DFT results

1. Cu3V (space group Pm-3m, no. 221): SOGGA softest optical mode frequency at q = 0 (negative if unstable) 174.0 cm^-1
2. Pd2LaMg (space group R-3m, no. 166): DFT (r2SCAN) ΔEf -0.77 eV atom⁻¹
3. Cu3Nb (space group Fm-3m, no. 225): DFT (r2SCAN) V/N 13.1 Å^3/atom
4. Au3AlO6 (space group C2/m, no. 12), ε_[010] = -1%, uniaxial: hybrid DFT (HSE06) a 9.145 angstrom, b 6.039 angstrom, unit-cell parameter c 4.423 angstrom, volumetric mass density 9.706 g cm⁻³, average nearest-neighbor distance 1.924 angstrom, shortest center-to-vertex distance in the Al coordination polyhedron 1.878 angstrom
5. HFeOSe (space group Pm, no. 6): DFT (PBEsol) (remark: doubtful) DOS spin polarization near EF -17.05 %
6. β-Ta2N: PET-MAD-S 1.6 (machine-learned potential) V/N 13.3 Å^3/atom
7. C20H8N2S4 (space group P21/c, no. 14): HSE06+D3 computed minimum direct band gap 2.667 eV
8. Ba6HfZr3O14 (space group Amm2): DFT (r2SCAN) computed minimum direct band gap 3.766 eV
9. Ag3Hf (space group P4/nmm, no. 129): PET-MAD-S 1.6 (machine-learned potential) softest optical mode frequency at q = 0 (negative if unstable) 44.60 cm^-1
10. Cd4Y (space group Pmma, no. 51): DFT (r2SCAN) (remark: without LO-TO splitting) maximum zone-center phonon frequency (no LO-TO splitting) 172 cm^-1
11. MoRuCo (space group P63/mmc), +2.25% uniaxial strain along [1-100]: DFT (LDA) mean density of states in a window of roughly ±0.2 eV centred on EF 0.701 states/eV per atom
12. Li3KH4Se4 (space group P2, no. 3): MS2 (remark: doubtful: it includes the strain energy of another functional's geometry) ΔEf -0.68 eV atom⁻¹
13. ZrSeTe (space group C2/m): optB88-vdW V/N 29.4 Å^3/atom
14. ScHg2RbTe4 (space group I222, no. 23): sX-LDA CBM effective mass 0.45 m_0
15. N (space group C2/m, no. 12), under 0.5 GPa pressure: HLE16 CBM effective mass 2.87 m_0
16. Nb2Mg2O7 (space group C2/m, no. 12): hybrid DFT (HSE06) CBM effective mass 1.86 m_0